Calculated properties

crystal  symmetry  system  method  remark  result
ZrTaAlC  P6₃mc  -  revTPSS  -  volume 15.5 Å³ per atom
NaBaSeF  P4/nmm  with the lattice vectors of NaBaTeF  GW (G₀W₀@HSE06)  -  computed band gap 4.30 eV
Zr₂CN  P6₃/mmc  with the lattice vectors of Nb₂CN  r2SCAN  -  resistivity from phonons at 300 K (in the basal plane) 29.95 μΩ cm; resistivity from phonons at 300 K (along c) 24.99 μΩ cm; electron-phonon coupling constant λ 0.657; electrons' mean free path at 300 K 4.534 nm
Ca2SbI  R-3m  -  LDA  -  hole mass (harmonic mean over directions) 0.431 m_e
CsRbK₂ZnSb₂  R3m  -  PBEsol+U  -  hole mass (harmonic mean over directions) 1.314 m_e
In₃AlAs₄  R3m  ε_[11-20] = +2.4%, uniaxial  HSE06  -  computed smallest direct gap 0.673 eV; energy relative to the unstrained cell 4.088 meV/atom; uniaxial stress, positive in tension 2.005 GPa
W₂ReS₅Te  Cm  -  HSE06+D3(BJ)  doubtful: it includes the strain energy of another functional's geometry  formation energy -0.63 eV per atom
LuScInF7  Amm2  -  r2SCAN  -  mean electronic relative permittivity 2.714; long-wavelength refractive index (mean over directions) 1.647
ZrPtNiZn  I-4m2  -  MS-B86bl  -  formation energy -0.64 eV per atom
TaRu2Cu  Fm-3m  on the lattice of TaRu2Al  PBEsol  -  density of states within about 0.2 eV of the Fermi level 1.310 states/eV per atom; mean Fermi velocity 2.932 10⁵ m/s; Drude plasma energy (mean over directions) 5.330 eV; resistivity times mean free path, ρλ (mean over directions) 6.413 10⁻¹⁶ Ω m²
SnSiGe₂  P-4m2  -  LDA  -  volume 24.0 Å³ per atom
Hf3Cu2Ag  Cmm2  -  optB88-vdW  doubtful: it includes the strain energy of another functional's geometry  energy of mixing from HfCu and HfAg in the P4/nmm structure 18.04 meV/atom
TiTa2N  P4/nmm  -  r2SCAN  -  density 12.45 g/cm³; mean distance to the nearest neighbour 2.220 Å; lattice constant a 3.159 Å; lattice constant c 11.33 Å; mean distance from the Ta site to its first shell of neighbours 2.902 Å
LaCu₅F₈  I-4m2  -  r2SCANh+SOC  -  computed smallest direct gap 2.232 eV
ZrMoCN  P-6  -  MACE-MPA-0 (machine-learned potential)  -  elastic constant C44 83.69 GPa; Poisson's ratio (Hill average) 0.375; longitudinal speed of sound in a polycrystal 6.463 km/s; transverse speed of sound in a polycrystal 2.886 km/s; elastic Debye temperature 424.2 K
Zn4OTe3  P-43m  +3% biaxial strain in the (001) plane  HSE06  doubtful  computed smallest direct gap 0.378 eV
Zr₅Ga  Cmmm  -  SOGGA11  -  formation energy -0.20 eV per atom
Sn₄SSe₂Te  P2/m  -  PET-MAD-S 1.6 (machine-learned potential)  -  bulk modulus 47 GPa
BaYAuTe₃  P2₁/m  with the lattice vectors of BaScAuTe₃  HSE06  -  computed smallest direct gap 0.898 eV
Pt₄Ni₃PdSi₄  I-42m  -  PET-OMat-S (machine-learned potential)  -  transverse speed of sound in a polycrystal 2.071 km/s; elastic Debye temperature 293.1 K
WCu₃  P6₃/mmc  with the lattice vectors of WIr₃  PBEsol  -  density of states within about 0.2 eV of the Fermi level 0.820 states/eV per atom
tI16-B₂CO  -  at a pressure of 10 GPa  PBEsol  without LO-TO splitting  highest zone-center phonon 1246 cm⁻¹
Ge2SiC  P-4m2  +0.75% uniaxial strain along [110]  GFN1-xTB (tight binding)  -  volume 18.0 Å³ per atom
L12 Pt₃Al  -  (001) in-plane biaxial strain of -2.4%  HSE06  -  density of states within about 0.2 eV of the Fermi level 0.540 states/eV per atom; mean Fermi velocity 4.596 10⁵ m/s; mean in-plane stress, positive in tension -9.983 GPa